fcc nickel (111), 10.0 Å thick by r2SCAN => density of states within about 0.2 eV of the Fermi energy 1.071 states/eV per atom, spin polarization near the Fermi level -72.95 %, largest single-site spin moment (m_max) 0.776 μ_B
RuIr3 in Pm-3m, (111) surface, 11.0 Å film by HSE06 => density of states within about 0.2 eV of the Fermi energy 0.865 states/eV per atom